DFT results

Q: What does r2SCAN meta-GGA give for an O atom (bonded to 1 In, 1 Ga and 2 Zn; 3.08 Å from the defect) at an O vacancy holding one H (charge +1; as H on metal; the missing O was bonded to 1 Ga and 2 Zn; nearest metals Ga at 1.7 Å, Zn at 2.2 Å, Zn at 2.3 Å, Ga at 3.2 Å and Ga at 3.4 Å) in InGaZnO<sub>4</sub> in the amorphous state (remark: not checked against measurements; a learned potential made the glass; without the cell's charged background, about 0.2 eV higher per unit of positive charge; with the core hole its sign may differ)?
A: The initial-state O 1s binding-energy shift (relative to its element's mean in the defect-free film) is -0.04 eV and the initial-state O 1s binding-energy shift (relative to the same atom without the defect) is 0.18 eV.

Task: estimate the r2SCAN meta-GGA result for an O atom (bonded to 2 In and 2 Ga; 3.55 Å from the defect) at an O vacancy holding two H (charge +2; as one H on metal and a hydroxyl; the missing O was bonded to 3 Ga; nearest metals Ga at 1.8 Å, Ga at 2.4 Å, Ga at 2.8 Å, Ga at 2.9 Å and Ga at 3.1 Å) in amorphous phase of In-Ga-Zn-O with 1:4:1 cation stoichiometry (remark: not checked against measurements; a learned potential made the glass; without the cell's charged background, about 0.2 eV higher per unit of positive charge; with the core hole its sign may differ).
Answer: initial-state O 1s binding-energy shift (relative to its element's mean in the defect-free film) 0.12 eV and initial-state O 1s binding-energy shift (relative to the same atom without the defect) 0.25 eV

Q: What does r2SCAN meta-GGA give for an O atom (bonded to 1 In and 3 Zn; 3.97 Å from the defect) at an O vacancy holding one H (charge +1; as H on metal; the missing O was bonded to 1 Ga and 3 Zn; nearest metals Ga at 1.7 Å, Zn at 1.9 Å, Zn at 2.5 Å, Zn at 2.6 Å and Zn at 3.2 Å) in amorphous phase of In-Ga-Zn-O with 1:1:4 cation stoichiometry (remark: not checked against measurements; a learned potential made the glass; includes a lasting rearrangement of the glass; without the cell's charged background, about 0.2 eV higher per unit of positive charge; with the core hole its sign may differ)?
A: The initial-state O 1s binding-energy shift (relative to its element's mean in the defect-free film) is 0.27 eV and the initial-state O 1s binding-energy shift (relative to the same atom without the defect) is 0.29 eV.

Task: estimate the r2SCAN meta-GGA result for an O atom (bonded to 3 Ga; 2.75 Å from the defect) at an O vacancy holding one H (charge -1; as H on metal; the missing O was bonded to 3 Ga; nearest metals Ga at 1.6 Å, Ga at 1.9 Å, Ga at 2.4 Å, Ga at 3.2 Å and Ga at 3.5 Å) in Ga<sub>2</sub>O<sub>3</sub> in the amorphous state (remark: not checked against measurements; a learned potential made the glass; metals trap two of the electrons, and in HSE06 such forms are almost never as stable as charge +1; without the cell's charged background, about 0.2 eV higher per unit of positive charge; with the core hole its sign may differ).
Answer: initial-state O 1s binding-energy shift (relative to its element's mean in the defect-free film) -0.29 eV and initial-state O 1s binding-energy shift (relative to the same atom without the defect) 0.02 eV

Q: What does r2SCAN meta-GGA give for an O atom (bonded to 2 In and 1 Ga; 3.59 Å from the defect) at interstitial H (charge +1; as a hydroxyl; nearest metals In at 2.5 Å, Zn at 2.5 Å, Zn at 2.5 Å, Ga at 2.7 Å and Ga at 3.0 Å) in amorphous phase of In-Ga-Zn-O with 3:1:2 cation stoichiometry (remark: not checked against measurements; a learned potential made the glass; without the cell's charged background, about 0.2 eV higher per unit of positive charge; with the core hole its sign may differ)?
A: The initial-state O 1s binding-energy shift (relative to its element's mean in the defect-free film) is -0.35 eV and the initial-state O 1s binding-energy shift (relative to the same atom without the defect) is -0.05 eV.

Task: estimate the r2SCAN meta-GGA result for an O atom (bonded to 1 Ga and 2 Zn; 1.78 Å from the defect) at interstitial H (charge +1; as a hydroxyl; nearest metals Ga at 2.4 Å, Zn at 2.6 Å, In at 2.6 Å, Ga at 2.7 Å and Zn at 2.9 Å) in amorphous phase of In-Ga-Zn-O with 1:3:2 cation stoichiometry (remark: not checked against measurements; a learned potential made the glass; without the cell's charged background, about 0.2 eV higher per unit of positive charge; with the core hole its sign may differ).
Answer: initial-state O 1s binding-energy shift (relative to its element's mean in the defect-free film) -0.08 eV and initial-state O 1s binding-energy shift (relative to the same atom without the defect) 0.11 eV

Task: estimate the r2SCAN meta-GGA result for an O atom (neighbours Zn at 2.01 Å (which has 4 O), In at 2.17 Å (5 O), In at 2.19 Å (5 O), In at 2.42 Å (5 O); 2.49 Å from the defect) at an O vacancy holding two H (charge 0; as two H on metals; the missing O was bonded to 2 In and 2 Zn; nearest metals Zn at 2.0 Å, In at 2.1 Å, In at 2.2 Å, Zn at 2.5 Å and Zn at 3.4 Å) in amorphous In-Ga-Zn oxide (In:Ga:Zn = 2:1:1) (remark: not checked against measurements; a learned potential made the glass; with the core hole its sign may differ).
Answer: initial-state O 1s binding-energy shift (relative to its element's mean in the defect-free film) 0.10 eV and initial-state O 1s binding-energy shift (relative to the same atom without the defect) -0.41 eV